Calculated properties

Sn₅La [Immm] by r2SCAN → interband ε2 (0.5 eV) 70, interband ε2 (0.75 eV) 64, interband ε2 (1 eV) 56, interband ε2 (1.25 eV) 49, interband ε2 (1.5 eV) 41, interband ε2 (2 eV) 24
V2Ru5Ir [Cm] by r2SCAN → interband ε2 (0.5 eV) 117, interband ε2 (0.75 eV) 89, interband ε2 (1 eV) 75, interband ε2 (1.25 eV) 57, interband ε2 (1.5 eV) 49, interband ε2 (2 eV) 49